First-principles data

Pt4AgTe8 (I-4m2, #119), tellurium-site chlorine (4-fold site), 1 in 16 by OFR2 (remark: doubtful: it includes the strain energy of another functional's geometry) → substitution energy E_sub 0.03 eV
SnGeS2Se2 (P1) by HSE06+D3 → a-axis lattice constant 3.611 Å, unit-cell parameter b 6.268 Å, c-axis length 7.144 Å, crystal density 4.907 g cm⁻³, mean nearest-neighbour (NN) spacing 2.493 Å, average distance from Ge to its 6 nearest neighbors 2.497 Å
Sc6ZnCd4Si (Amm2, #38) by N12 → electronic density of states near the Fermi level (within about 0.4 eV) 0.833 states/eV per atom
MnO2 (manganese dioxide), slab cut parallel to the (001) plane, about 10 Å thick, with S for the outermost O by PBEsol+DMFT → largest paramagnetic-state d-shell local moment at long times 3.064 μB, largest instantaneous d-shell magnetic moment 3.339 μB
TiNb2Mo5 (I4/mmm, #139), molybdenum-site chromium (next to 2 Mo, 4 Nb and 2 Ti), 20% Cr by DFT-r2SCAN → electronic density of states near the Fermi level (within about 0.4 eV) 0.888 states/eV per atom
V5Ru6Si (Cmmm, #65), (010) surface plane, 12.7 Å film by N12 (remark: doubtful: it includes the strain energy of another functional's geometry) → surface energy 2.80 J m⁻²
InHS (P-1, #2), neutral hydrogen vacancy, 24-atom cell by rVV10 → total magnetic moment per cell 1 μB
L12 MnNi3 (Pm-3m), Li substituting for Mn, 1 in 8 by DFT-r2SCAN → a-axis lattice constant 3.540 Å, average bond length at the dopant site (12 nearest neighbors) 2.489 Å, relative variation of the volume per atom -0.712 %